First-principles data

## amorphous InGaZnO4 of low density (5.53 g/cm³), O atom (of a hydroxyl; neighbours Zn at 2.05 Å (which has 3 O), In at 2.14 Å (5 O); H at 0.973 Å; 0.97 Å from the defect) at interstitial H (charge -1; as a hydroxyl; nearest metals Zn at 2.6 Å, In at 2.8 Å, Ga at 2.9 Å, Ga at 2.9 Å and In at 3.1 Å)
r2SCAN meta-GGA results
remark: such values missed their lab check; a learned potential made the glass; it may ionize in a larger cell; metals trap two of the electrons, and in HSE06 such forms are almost never as stable as charge +1
¹⁷O C_Q: -5.84 MHz
electric-field-gradient (EFG) asymmetry η: 0.64